{"compound": "tetragonal ordered Si0.125Ge0.875", "space_group": "P-4m2", "system": "-1% [110] uniaxial strain", "method": "LDA", "energy relative to the unstrained cell [meV/atom]": 0.705, "uniaxial stress, positive in tension [GPa]": -0.979}
{"compound": "beta-V2O5", "system": "+2.4% (001) biaxial strain, out-of-plane dimension fixed", "method": "rVV10", "energy relative to the unstrained cell [meV/atom]": 10.07, "mean in-plane stress, positive in tension [GPa]": 5.254}
{"compound": "rhombohedral Hf2TiN2", "space_group": "R-3m", "system": "+3.38% shear, axes [0001] and [1-100]", "method": "HSE", "energy relative to the unstrained cell [meV/atom]": 6.344, "shear stress [GPa]": 4.517}
{"compound": "tetragonal WO3", "space_group": "P4/nmm", "system": "+3% shear, axes [001] and [110]", "method": "r²SCAN", "energy relative to the unstrained cell [meV/atom]": 2.378, "shear stress [GPa]": 1.823}
{"compound": "rhombohedral MgSe", "space_group": "R3m", "system": "-0.8% [1-100] uniaxial strain", "method": "PET-MAD-S 1.6+D3(BJ) (machine-learned potential)", "energy relative to the unstrained cell [meV/atom]": 0.273, "uniaxial stress, positive in tension [GPa]": -0.398}
{"compound": "tetragonal Al3NAs2", "space_group": "I-4m2", "system": "+3% biaxial strain parallel to (001)", "method": "r²SCAN", "energy relative to the unstrained cell [meV/atom]": 15.07, "mean in-plane stress, positive in tension [GPa]": 4.486}
{"compound": "tetragonal ordered InAs0.5P0.25Sb0.25", "space_group": "I-4", "system": "+2% biaxial strain parallel to (001)", "method": "SG4", "energy relative to the unstrained cell [meV/atom]": 4.640, "mean in-plane stress, positive in tension [GPa]": 1.290}
{"compound": "zinc-blende BAs", "system": "+1.6% strain along the [110] axis, no transverse cell relaxation", "method": "GFN1-xTB (tight binding)", "energy relative to the unstrained cell [meV/atom]": 3.484, "uniaxial stress, positive in tension [GPa]": 5.210}
{"compound": "ZnAlBO4", "space_group": "I-4", "system": "-1.6% biaxial strain in the (001) plane", "method": "LDA", "energy relative to the unstrained cell [meV/atom]": 2.889, "mean in-plane stress, positive in tension [GPa]": -2.927}
{"compound": "monoclinic ordered CuGaSe0.5Te1.5", "space_group": "C2", "system": "-1.2% biaxial strain parallel to (001)", "method": "r²SCAN", "energy relative to the unstrained cell [meV/atom]": 2.253, "mean in-plane stress, positive in tension [GPa]": -1.180}
{"compound": "monoclinic Na2Pb2S3", "space_group": "C2/m", "system": "+1.5% [001] uniaxial strain", "method": "r²SCAN", "energy relative to the unstrained cell [meV/atom]": 0.585, "uniaxial stress, positive in tension [GPa]": 0.440}
{"compound": "trigonal MgZn2S3", "space_group": "P3m1", "system": "+0.5% biaxial strain parallel to (0001)", "method": "r²SCAN", "energy relative to the unstrained cell [meV/atom]": 0.419, "mean in-plane stress, positive in tension [GPa]": 0.716}
{"compound": "beta-NaS", "system": "+3% (0001) biaxial strain, out-of-plane dimension fixed", "method": "LDA", "energy relative to the unstrained cell [meV/atom]": 8.591, "mean in-plane stress, positive in tension [GPa]": 2.394}
{"compound": "orthorhombic TiNi5", "space_group": "Cmmm", "system": "-3% [001] uniaxial strain", "method": "MEAM (force field)", "energy relative to the unstrained cell [meV/atom]": 6.528, "uniaxial stress, positive in tension [GPa]": -5.946}
{"compound": "Rb2CdF4", "space_group": "I4/mmm", "system": "+1.6% biaxial strain in the (001) plane", "method": "SevenNet-0 (machine-learned potential)", "energy relative to the unstrained cell [meV/atom]": 2.014, "mean in-plane stress, positive in tension [GPa]": 0.975}
{"compound": "monoclinic Ba2CdB2O6", "space_group": "C2/m", "system": "+1% [010] uniaxial strain", "method": "PET-OMat-S (machine-learned potential)", "energy relative to the unstrained cell [meV/atom]": 0.666, "uniaxial stress, positive in tension [GPa]": 1.462}
{"compound": "La3Ga2", "space_group": "I4/mmm", "system": "+3% biaxial strain in the (001) plane", "method": "WC", "remark": "doubtful", "energy relative to the unstrained cell [meV/atom]": 7.451}
{"compound": "rhombohedral ordered In0.2Al0.8P0.8Sb0.2", "space_group": "R3m", "system": "+3% [11-20] uniaxial strain", "method": "r²SCAN", "energy relative to the unstrained cell [meV/atom]": 6.955, "uniaxial stress, positive in tension [GPa]": 3.164}
{"compound": "CdI2-type SiS2", "space_group": "P-3m1", "system": "-0.5% uniaxial strain along [11-20]", "method": "vdW-DF3-opt2", "energy relative to the unstrained cell [meV/atom]": 0.275, "uniaxial stress, positive in tension [GPa]": -0.970}
{"compound": "tetragonal AgCu2I4", "space_group": "P-42m", "system": "+2.4% biaxial strain parallel to (001)", "method": "GGA-PBEsol", "energy relative to the unstrained cell [meV/atom]": 2.946, "mean in-plane stress, positive in tension [GPa]": 0.649}
{"compound": "MnNi7", "space_group": "Fm-3m", "system": "-2.25% biaxial strain in the (001) plane, other dimensions held", "method": "MEAM (force field)", "energy relative to the unstrained cell [meV/atom]": 14.95, "mean in-plane stress, positive in tension [GPa]": -10.16}
{"compound": "kesterite Ag2ZnSnTe4", "system": "+1.5% biaxial strain parallel to (001)", "method": "r2SCAN+SOC", "energy relative to the unstrained cell [meV/atom]": 1.872, "mean in-plane stress, positive in tension [GPa]": 0.611}
{"compound": "rhombohedral AlB4N3P2", "space_group": "R3m", "system": "-3% (0001) biaxial strain, out-of-plane dimension fixed", "method": "GGA-PBEsol", "energy relative to the unstrained cell [meV/atom]": 28.60, "mean in-plane stress, positive in tension [GPa]": -17.78}
{"compound": "rhombohedral InGaZnO4", "space_group": "R3m", "system": "-3% (0001) biaxial strain, out-of-plane dimension fixed", "method": "vdW-DF3-opt2", "energy relative to the unstrained cell [meV/atom]": 29.82, "mean in-plane stress, positive in tension [GPa]": -13.42}